Calculated properties

Q: What does HSE06 at r2SCAN's lattice give for the nitrogen–tantalum complex (NO–TaHf) in o-hafnium(IV) oxide [Pca2_1, No. 29] (charge 0, at a 4-fold site of O, C1 symmetry, local vibrational mode: the only one) (remark: its lab check passed, but had no case like this; may lie within the host's longitudinal optical band)?
A: The harmonic wavenumber is 810 cm-1.

Task: estimate the HSE06 hybrid DFT result for an O vacancy holding one H in amorphous In-Si oxide (In:Si = 5:1) (mean over 3 sites with 3 In around the site, Fermi level at the conduction band minimum, against ½O2 and ½H2) (remark: a learned potential made the glass; not checked against measurements).
Answer: formation energy (charge +1) 2.49 eV

Q: What does LAK on r2SCAN geometries give for an O atom (bonded to 3 Ga; 3.55 Å from the defect) at interstitial H (charge -1; as a hydroxyl; nearest metals Ga at 2.4 Å, Ga at 2.5 Å, Ga at 2.6 Å, Ga at 2.6 Å and Ga at 2.9 Å) in glassy Ga2O3 (remark: such values missed their lab check; a learned potential made the glass; metals trap two of the electrons; includes a lasting rearrangement of the glass)?
A: The quadrupole coupling C_Q of ¹⁷O is 4.46 MHz.

Q: What does r2SCAN ΔSCF on HSE06 geometries give for a Hf atom (bonded to 6 O at 2.04 to 2.17 Å; 2.1 Å from the defect's centre; 1.6 Å into the monoclinic HfO2 from the interface) at an O vacancy (charge +2; 0.7 Å into the monoclinic HfO2 from the interface) in a stack of monoclinic HfO2(001)/amorphous SiO2 stack (remark: atoms' shifts narrowly missed their lab check; one small model of the interface; the frozen core made Hf's shifts 21% too large in test molecules)?
A: The core-level Hf 4f binding-energy shift (relative to the same atom without the defect) is 1.18 eV.

Q: What does HSE06 on r2SCAN geometries give for an In atom (neighbours O at 2.04, 2.07 and 2.20 Å; nearest metal Ga at 3.03 Å; 1.58 Å from the defect) with the most spin in its sphere at an O vacancy with one H 3.2 Å away (charge 0; as H on metal; the missing O was bonded to 1 In and 2 Ga; the metals nearest to the vacant site are In at 1.6 Å, Ga at 2.0 Å, Ga at 2.7 Å, Ga at 3.5 Å and In at 3.7 Å) in amorphous In-Ga-O with In:Ga = 1:1 (remark: not checked against measurements; a learned potential made the glass; this method's Ga and In couplings were 30 to 70% too small in two measured radicals; the isotropic part lacks core polarization; this form is never the stable one in HSE06)?
A: The isotropic ¹¹⁵In hyperfine coupling is 5046 MHz, the principal ¹¹⁵In hyperfine value (smallest in size) is 4928 MHz, the principal ¹¹⁵In hyperfine value (middle in size) is 4929 MHz and the principal ¹¹⁵In hyperfine value (largest in size) is 5281 MHz.

Q: What does PBEsol on r2SCAN geometries give for Sb in solid solution in TiSi2 (titanium disilicide) [Fddd, No. 70] (chemical potentials bounded by the elemental phases or spontaneous vacancy formation, competing compounds not considered) (remark: the same calculation in r2SCAN missed its lab check)?
A: The equilibrium activation energy of diffusion by Si vacancies, from its most stable site (Ti-rich) is 2.44 eV and the equilibrium activation energy of diffusion by Si vacancies, from its most stable site (Si-rich) is 3.45 eV.

Task: estimate the r2SCAN+rVV10 result for the tetragonal polymorph of HfO2 (P42/nmc) with 6.25% of its cation sites taken by Ca and 12.5% by Ta (relaxed lattice parameters and positions (zero stress), one Hf26Ta4Ca2O64 SQS, no configurational averaging) (remark: not checked against measurements; the tetragonal cell is distorted, and is tetragonal only on average).
Answer: Hill bulk modulus 154 GPa and Hill shear modulus 53 GPa

Q: What does r2SCAN on HSE06 geometries give for the indium–magnesium complex (InGa–MgGa) in wurtzite gallium mononitride [P6_3mc, No. 186] (charge 0, spin 1/2, about C1 symmetry, nucleus: Ga with 4 N at 1.92 to 1.95 Å, 5.05 Å from the atom with the most spin) (remark: may not be the lowest state of this charge; the cell is far too small for this state; sensitive to the k-mesh)?
A: The quadrupole coupling eQVzz/h of ⁶⁹Ga is -8.85 MHz and the net spin on the atom (in its Voronoi cell) is -0.001 electrons.

Task: estimate the r2SCAN meta-GGA result for an O atom (bonded to 1 In, 1 Ga and 1 Zn; to 1 In, 2 Ga and 1 Zn without the defect; 2.60 Å from the defect) at an O vacancy holding two H (charge +2; as one H on metal and a hydroxyl; the missing O was bonded to 1 Ga and 3 Zn; nearest metals Ga at 1.6 Å, Zn at 2.1 Å, Zn at 2.1 Å, Zn at 2.6 Å and In at 3.4 Å) in amorphous In-Ga-Zn oxide (In:Ga:Zn = 1:3:6) (remark: such values missed their lab check; a learned potential made the glass).
Answer: quadrupole coupling C_Q of ¹⁷O 2.86 MHz and field-gradient asymmetry η 0.67

Task: estimate the r2SCAN+rVV10//rev-vdW-DF2 result for RuF5 adsorbed on Ru(0001) already carrying 15.7 Zn adatoms per square nanometre (A = 1.02 nm²) (remark: the same calculation in rev-vdW-DF2 missed its lab check on clean surfaces; an adsorbed state may be short-lived; it may split as it lands).
Answer: adsorption energy (negative if bound) -3.39 eV and change in adsorption energy from the clean surface (positive if weaker) 1.53 eV

Task: estimate the HSE06 hybrid DFT result for C on N's site next to Mg on Al's site in wurtzite AlN [P63mc] (charge +1, spin 1/2, about C1 symmetry, nucleus: Al with 3 N at 1.85 to 1.90 Å and 1 C at 2.25 Å, 2.25 Å from the atom with the most spin) (remark: this charge is never the stable one).
Answer: quadrupole coupling eQVzz/h of ²⁷Al 14.5 MHz, field-gradient asymmetry η 0.45, net spin on the atom (in its Voronoi cell) 0.040 electrons, net s spin on the atom (in its PAW sphere) 0.003 electrons, net p spin on the atom (in its PAW sphere) 0.013 electrons and net d spin on the atom (in its PAW sphere) 0.006 electrons

Task: estimate the HSE06 hybrid DFT result for C replacing O, plus added H, near the interface of an amorphous HfO2 layer on amorphous InGaZnO4 (3.7 Å deep in a-InGaZnO4, measured from interface 2) (remark: one site in one model; the passivant doesn't stay bonded at the defect; its depth differs with its charge).
Answer: net spin moment (charge state +5) 0.00 μB